DFT results

[r²SCAN] monoclinic Mg(HSO4)2 (space group P21/c): shear modulus = 25.1 GPa, Young modulus = 61.4 GPa, Poisson's ratio = 0.23, mass density = 2.48 g/cm^3, incompressibility K = 32.3 GPa, universal anisotropy index A^U = 0.95
[r²SCAN] orthorhombic Ca6Ir2Au intermetallic (space group Immm): Ca-3d N(E_F) per eV per Ca atom = 0.29, Ir-5d N(E_F) per eV per Ir atom = 0.28, Au-5d N(E_F) per eV per Au atom = 0.034